We ran DFT (PBE) on Zr2Hf2C3 in R3m and found that its density of states within about 0.4 eV of the Fermi level is 0.363 states/eV per atom. When CdCsI2Br in P4/mmm is calculated with DFT-LDA (remark: doubtful: the cell and its end members may not have kept one structure), the energy of mixing from CsCdBr3 and CsCdI3 in the Pm-3m structure is 6.256 meV/atom. We ran DFT (PBE) on CuAgBr2 in P-4m2 and found that its highest zone-centre vibration of the computed cell is 140.9 cm⁻¹. When a neutral Sc vacancy (site 2 of 2) in Al2Sc3N5 in C2/m (calculated in a cell of 30 atoms) is calculated with r2SCAN meta-GGA (remark: doubtful: the moment doesn't fit the electron count, so bands are partly filled on this k-mesh), the net spin moment of the cell is 1.586 μB and the largest spin moment on one atom is 0.466 μB. When the (110) surface of Rb2BrI in P4/mmm (7.1 Å film) is calculated with DFT (PBEsol), the ionization energy is 5.77 eV. When HfZrCrN3 in P3m1 is calculated with DFT (PBE), the density of states within about 0.4 eV of the Fermi level is 0.336 states/eV per atom, the spin polarisation near the Fermi level is -11.31 % and the largest spin moment on one atom is 2.125 μB. We ran DFT (PBEsol) on AlGaIn2SbAs3 in Pmm2 (remark: doubtful: the gap is so narrow that the bands may be crossed or inverted) and found that its computed band gap is 0.12 eV. We ran HSE06@PBE on a 2D slab of GaInS2 in R3m (layer count 3) and found that its computed smallest direct gap is 1.946 eV. When a (0 1 0)-oriented surface of SnHfZn2O6 in P21/c (8.0 Å thick film) is calculated with DFT (PBEsol), the surface energy is 1.20 J/m2. We ran DFT-LDA on Cu incorporated on the Sn sublattice in tetragonal tin(II) oxide (sublattice concentration 1/16) and found that its density of states within about 0.4 eV of the Fermi level is 0.164 states/eV per atom, its net spin moment of the cell is 0.000 μB and its largest spin moment on one atom is 0.000 μB. When a (0 1 0)-oriented surface of MoTiZnO6 in Cm (3.7 Å thick film) is calculated with DFT-LDA, the electron affinity is 4.79 eV. We ran r2SCAN meta-GGA on a neutral interstitial B atom in Al12Mo in Im-3 (26-atom host supercell, Mo-rich regime) (remark: doubtful: it includes the strain energy of another functional's geometry) and found that its formation energy is 0.73 eV. We ran DFT (PBEsol) on a neutral Pd vacancy in PdMn in P4/mmm (calculated in a cell of 32 atoms) and found that its mean outward shift of the defect site's first shell of neighbours is -0.039 Å and its largest shift of a host atom is 0.046 Å. We ran revPBE+D3(BJ) on a 2D slab of In6Te2Se3S in Cm (layer count 2) (remark: doubtful) and found that its ionization energy is 5.34 eV. When a (11-20)-oriented surface of Al2GaSb3 in P3m1 (6.6 Å thick film) is calculated with DFT (PBE), the surface energy is 0.53 J/m2. We ran HSE06@PBE on PtSnSSe3 in Pm and found that its computed band gap is 0.58 eV. When a (11-20)-oriented surface of AlGaN2 in P3m1 (4.8 Å thick film) is calculated with HSE06@PBE, the computed band gap is 2.71 eV. When a neutral Rb-on-Au antisite in Rb3AuO2 in R-3c (24-atom cell, from the pure elements) is calculated with PBEsol+D3(BJ) (remark: doubtful: it includes the strain energy of another functional's geometry), the formation energy is 0.29 eV. We ran HSE06+D3(BJ) on bismuth vanadium tetraoxide in P4/nbm and found that its computed band gap is 2.31 eV. We ran WC on a (0 0 1)-oriented surface of SnAg2BaS4 in I222 (12.5 Å thick film) (remark: doubtful: it includes the strain energy of another functional's geometry) and found that its surface energy is 0.33 J/m2. We ran DFT-LDA on substitutional Ge in elemental silicon (sublattice concentration 1/32) (remark: doubtful: it includes the strain energy of another functional's geometry) and found that its substitution energy is 0.05 eV. When a (11-20)-oriented surface of Cd2AsBr in P3m1 (8.3 Å thick film) is calculated with DFT (PBEsol), the mean distance to the nearest neighbour is 2.638 Å, the distance between the film's outermost nuclei is 7.448 Å and the shortest distance between two atoms is 2.590 Å. When Sc2TaNbO8 in P2 is calculated with DFT (PBEsol), the lattice constant a is 4.808 Å, the lattice constant b is 5.673 Å and the lattice constant c is 5.090 Å. We ran HSE06 hybrid DFT on Al2PSb in R3m and found that its computed band gap is 1.06 eV. When Cd6S5Se in Cm is calculated with PET-OMat-S (machine-learned potential), the volume is 26.8 Å³/atom. When Sb incorporated on the Te sublattice in LaTeF in P4/nmm (sublattice concentration 1/8) is calculated with DFT-LDA (remark: doubtful: the moment doesn't fit the electron count, so bands are partly filled on this k-mesh), the computed gap between filled and empty levels is 0.000 eV. We ran SCAN on the (001) surface of rock-salt RbF in Fm-3m (17.2 Å film) (remark: doubtful: it includes the strain energy of another functional's geometry) and found that its surface energy is 0.20 J/m2. We ran r2SCAN meta-GGA on the (100) surface of AgCoAl in I4mm (8.7 Å film) and found that its work function is 4.03 eV. As measured, RuS2 (Pa-3) has a band gap of 1.4 eV. We ran B3LYP on laurite (ruthenium(IV) sulfide) and found that its computed widest gap near the Fermi level is 2.162 eV and its computed gap between filled and empty levels is 2.162 eV. When the (11-20) surface of PtPdSi4 in R-3m (8.7 Å film) is calculated with DFT (PBE), the work function is 4.56 eV. When a (11-20)-oriented surface of Hg2STe in R3m (6.6 Å thick film) is calculated with DFT (PBE), the ionization energy is 5.17 eV. When the (110) surface of TiZrCN in P4/mmm (6.7 Å film) is calculated with DFT (PBEsol), the density of states within about 0.2 eV of the Fermi level is 0.299 states/eV per atom.